DFT results

Within HSE06 on r2SCAN geometries, an O atom (bonded to 2 In and 1 Ga; to 2 In, 1 Ga and 1 Zn without the defect; 3.30 Å from the defect) at an O vacancy holding one H (charge -1; as H on metal; the missing O was bonded to 2 In and 1 Ga; nearest metals In at 1.6 Å, In at 2.0 Å, In at 2.9 Å, In at 3.5 Å and Ga at 3.5 Å) in low-density a-InGaZnO4 (ρ = 5.24 g/cm³) (remark: such values missed their lab check; a learned potential made the glass; metals trap two of the electrons, and in HSE06 such forms are almost never as stable as charge +1) is found to have an oxygen-17 quadrupolar coupling C_Q of 3.02 MHz.